DFT results

TiCl4 adsorbed on GaN(0001) with NH2 on 3/4 of the top Ga atoms and NH3 on the remaining 1/4, coverage 0.95 per nm², intact by r2SCAN+rVV10 (remark: the slab has an unscreened polarization field) → d_min(Ti_ads···N_surf), nonbonded 3.73 angstrom, largest change in titanium-chlorine bond length on adsorption 0.007 angstrom